DFT results

| formula | space group | system | method | result |
|---|---|---|---|---|
| SnBiSbTe4 | - | neutral Te on the Sb site in a sheet, 28-atom cell | HISS | calculated highest occupied to lowest unoccupied eigenvalue gap 0.000 eV |
| Co5Cu2 (100) | Immm, orthorhombic | 4.9 Å film | DFT-PBEsol | net magnetization 1.27 μB/atom |
| SrAu3Ag2 | P6/mmm, hexagonal | neutral Ag on the Au site, 36-atom cell | DFT-r2SCAN | average displacement of first-nearest-neighbor atoms away from the defect site -0.009 Å; largest displacement of a host atom 0.039 Å |
| Li2Nb2Se3S (11-20) | P3m1, trigonal | 6.9 Å film | r²SCAN+D3(BJ)-ATM | γ_surf 1.49 J m-2 |
| Pt5B2 (001) | C2/c, monoclinic | 11.4 Å film | DFT-r2SCAN | N(E) within ~0.2 eV of EF 0.437 states/eV per atom |
| Mg5Ag4Zn (101) | P4/mmm, tetragonal | 9.8 Å film | DFT-HSE06 | N(E) within ~0.2 eV of EF 0.352 states/eV per atom |
| Fe3CoSi4 | R3, rhombohedral | neutral Si on the Co site, 32-atom cell | DFT-PBEsol | N(E) within ~0.4 eV of EF 0.634 states/eV per atom; spin polarization near the Fermi level -8.65 %; total magnetic moment per cell 5.321 μB; largest local magnetic moment (spin contribution) 0.621 μB |
| Ta2Co2AlSb (110) | I-42d, tetragonal | 6.1 Å film | DFT-r2SCAN | γ_surf 2.51 J m-2 |
| Zr2TiGa2 | P4/mbm | (101) surface, 11.6 Å film | DFT-HSE06 | net magnetization 0.44 μB/atom |
| LaBi2AlO6 | R3, rhombohedral | Sr dopant on a La site, 1 in 4 | DD-r²SCANH | calculated largest spacing between adjacent energy levels near the Fermi level 2.340 eV; calculated highest occupied to lowest unoccupied eigenvalue gap 1.548 eV; total magnetic moment per cell 1 μB; largest local magnetic moment (spin contribution) 0.156 μB |
| Pd4Ni | R-3m | - | r²SCAN+rVV10 | N(E) within ~0.4 eV of EF 0.986 states/eV per atom; spin polarization near the Fermi level -35.25 %; largest local magnetic moment (spin contribution) 1.129 μB |
| CoPdCuSn | P3m1, trigonal | - | DFT-HSE06 | N(E) within ~0.2 eV of EF 0.293 states/eV per atom; Fermi velocity averaged over the Fermi surface 4.430 10⁵ m/s |
| LaAu2GaSi | P4/nmm | neutral Ga-on-La antisite, 40-atom cell, from the pure elements | r²SCAN+SOC | formation energy 4.67 eV |
| LaAuSi | P-6m2, hexagonal | Y dopant on a La site, 1 in 8 | DFT-r2SCAN | N(E) within ~0.4 eV of EF 0.561 states/eV per atom |
| Sr2UNiO6 | Fm-3m | - | HISS | average volume per atom 13.5 Å³/atom |
| sodium yttrium pyrophosphate | P2_1, monoclinic | Sb dopant on a P site (site 1 of 2), 1 in 8 | MACE-MPA-0 (machine-learned potential) | energy of substitution 4.86 eV |